First-principles data

[rev-vdW-DF2] Mo4SSeTe6 [P3m1], +2% biaxial strain in the (10-10) plane: c lattice constant = 28.00 Å, ρ = 7.126 g cm⁻³, mean nearest-neighbour distance = 2.648 Å, distance from molybdenum to the closest atom in its first coordination shell = 2.460 Å, d_max from Mo to its first coordination shell = 2.746 Å, lattice strain perpendicular to the (10-10) planes = -0.624 %
[PBEsol+D3(BJ)] tetragonal Sn3CuO4 [P4mm]: calculated band-gap energy = 0.00 eV